With r2SCAN+rVV10, we obtain for the reaction Ta-N + HCl → Ta-Cl + H-N of one molecule with one Ta-N bond in amorphous Ta3N5 network (site: 2.06 Å Ta–N bond (typical), attacked Ta CN 5 (N), leaving N with 4 Ta neighbours at 100°, 112° and 134° to the bond, end point of the reaction) (remark: a learned potential made the glass; other bonds change too; the molecule splits at another bond first; the attacked bond doesn't fully break) a distance from the attacked Ta to the leaving N of 2.09 Å, a distance from the attacked Ta to the molecule's Cl of 2.81 Å, a distance from the molecule's Cl to the transferred H of 4.79 Å and a distance from the leaving N to the transferred H of 1.04 Å.